DFT results

| formula | symmetry | theory | result |
|---|---|---|---|
| Sr$_{2}$Cr$_{2}$O$_{7}$ | P$\bar{1}$, no. 2 | r²SCAN+U | other spins edge below the valence band top 2.09 eV; other spins edge above the conduction band bottom 0.83 eV |
| Cu$_{4}$Mg$_{2}$V$_{6}$O$_{21}$ | P1, no. 1 | r2SCAN | mean electron mass 9.70 m_e |
| RaLuAgS$_{3}$ | C2/m, no. 12 | r2SCAN | mean Bader charge (Ag) 0.38 e; mean Bader charge (Ra) 1.50 e; mean Bader charge (Lu) 2.02 e; mean Bader charge (S) -1.30 e |
| LaIrPdAs$_{2}$ | P4/nmm, no. 129 | r2SCAN | mean Bader basin volume (La) 20.9 Å³; mean Bader basin volume (Ir) 20.6 Å³; mean Bader basin volume (Pd) 18.9 Å³; mean Bader basin volume (As) 17.9 Å³ |
| Hf$_{3}$AlCN | P$\bar{3}$m1, no. 164 | r2SCAN | energy of formation -1.14 eV/atom |
| NpNiSi$_{3}$ | I4mm, no. 107 | r2SCAN | mean Bader basin volume (Np) 19.6 Å³; mean Bader basin volume (Ni) 14.1 Å³; mean Bader basin volume (Si) 15.1 Å³ |
| NiPd$_{3}$Sn$_{2}$ | Ibam, no. 72 | r2SCAN | energy of formation -0.38 eV/atom |
| Sc$_{3}$Rh$_{2}$PdSn$_{3}$ | P$\bar{6}$2m, no. 189 | r2SCAN | states at the Fermi level 0.25 per eV per atom |